Simulation summary

orthorhombic MgAgAl (Imma, #74); r²SCAN; real part of the relative permittivity at 633 nm -19; ε″(633 nm) 31
tetragonal BaRuAgP (P4/nmm, #129); r²SCAN; spectral reflectance R(λ) at 450 nm 34 %; spectral reflectance R(λ) at 550 nm 40 %; spectral reflectance R(λ) at 633 nm 49 %; spectral reflectance R(λ) at 650 nm 48 %
monoclinic V10Fe (C2/m, #12); r²SCAN; resistivity × MFP, worst axis 9.78 ×10⁻¹⁶ Ω m²; current spin polarization 26 %
Rb2P3 (Fddd); r2SCAN + spin-orbit coupling; r2SCAN gap with SOC 1.34 eV
rhombohedral NaCe3Br8 (R-3m, #166); HSE; theoretical energy gap for one spin direction 5.07 eV
monoclinic HfZr5N5 (C2/m, #12); r²SCAN; bulk modulus B 233 GPa
monoclinic Cs2ZnO2 (P21/c, #14); r2SCAN + spin-orbit coupling; valence-band spin splitting 0.00 meV; valence-band spin-splitting coefficient α 0.00 eV Å; spin splitting ΔCB 0.00 meV; conduction-band spin-splitting constant α 0.00 eV Å
monoclinic Sr4PSe2Br (P2/m, #10); r2SCAN+rVV10; heat of formation -2.08 eV/atom